First-principles data

compound & space group & system & experiment & functional & theoretical largest spacing between adjacent energy levels near the Fermi level [eV] & theoretical E_gap (HOMO-LUMO) [eV] \\
\hline
PdGeS & Pca21 & - & - & SCAN+rVV10 & 0.236 & 0.236 \\
Re2STe3 & P-1 & - & - & rVV10 & 0.367 & 0.367 \\
Cu3N & Pm-3m & Ag substituting for Cu, 1 in 24 & undoped Cu3N (anti-ReO3, Pm-3m): optical gap = 1.92 eV (UV-vis absorption) & HSE06 hybrid DFT & 0.895 & 0.895 \\
HfY2MgO6 & P21/c & neutral vacant magnesium site, simulation box of 40 atoms & - & DFT (PBEsol) & 4.637 & 0.000 \\